{"formula": "orthorhombic Na₂ZnSiS₂Se₂", "sg": "No. 42", "case": "ε_biax = -1.2% in the (010) plane", "xc": "PBEsol", "energy relative to the unstrained cell [meV/atom]": 2.026, "mean in-plane stress, positive in tension [GPa]": -1.145}
{"formula": "Ba2BiNbO6", "sg": "R-3", "case": "+2% biaxial strain in the (0001) plane", "xc": "r²SCAN", "volume [Å³ per atom]": 16.1}
{"formula": "RbCdYBr6", "sg": "P312", "xc": "r2SCAN-L", "electron effective mass [electron masses]": 0.66}
{"formula": "Ni2CuIn", "sg": "Pmmm", "xc": "MS-B86bl", "density of states within about 0.2 eV of the Fermi level [states/eV per atom]": 0.458, "mean Fermi velocity [10⁵ m/s]": 4.735, "energy relative to the I4/mmm structure [meV/atom]": 51.25}
{"formula": "orthorhombic ScMgLa₂", "sg": "No. 25", "xc": "HSE06", "density of states within about 0.2 eV of the Fermi level [states/eV per atom]": 1.109, "mean Fermi velocity [10⁵ m/s]": 2.588}
{"formula": "orthorhombic HfSn₂", "sg": "No. 63", "xc": "PBEsol", "density of states within about 0.2 eV of the Fermi level [states/eV per atom]": 0.370}
{"formula": "orthorhombic MgNiTh₂N₄", "sg": "No. 25", "case": "strained +1.5% in shear between [001] and [100]", "xc": "HSE06", "remark": "doubtful", "calculated smallest direct gap [eV]": 0.855}
{"formula": "Ruddlesden-Popper strontium orthotitanate", "case": "ε_biax = +1% in the (110) plane", "xc": "SCAN+rVV10", "energy relative to the unstrained cell [meV/atom]": 2.086, "mean in-plane stress, positive in tension [GPa]": 2.779}
{"formula": "hexagonal TiPdAl", "sg": "No. 194", "xc": "r²SCAN", "resistivity times mean free path, ρλ (along c) [10⁻¹⁶ Ω m²]": 4.925}
{"formula": "monoclinic YLiS₂", "sg": "No. 10", "xc": "r²SCAN", "remark": "without LO-TO splitting", "highest zone-center phonon [cm⁻¹]": 400}
{"formula": "orthorhombic strontium orthosilicate", "sg": "No. 70", "xc": "RS-DDH", "calculated band gap [eV]": 7.18}
{"formula": "NaVOCl4", "sg": "C2", "case": "on the lattice of NaTaOCl4", "xc": "HSE06+D3(BJ)", "remark": "without LO-TO splitting", "highest zone-center phonon [cm⁻¹]": 1002}
{"formula": "L12 FePt3", "sg": "Pm-3m", "case": "+1.6% biaxial strain in the (001) plane", "xc": "PBEsol", "remark": "not the ground state", "magnetic moment [μB per atom]": 1.08, "experimental value": "unstrained FePt3 (disordered, Fm-3m): saturation moment per atom 1 μB (disordered by plastic deformation, 24.9 at.% Fe)"}
{"formula": "monoclinic Cd₂Sn₂PSb₃", "sg": "No. 5", "xc": "TM", "formation energy [eV per atom]": 0.04}
{"formula": "rhombohedral WMoO₆", "sg": "No. 160", "xc": "PBEsol", "formation energy [eV per atom]": -2.08}
{"formula": "orthorhombic Cu₂ZnZrS₂Te₂", "sg": "No. 42", "case": "under an applied pressure of 4 GPa", "xc": "HSE06", "calculated band gap [eV]": 1.69}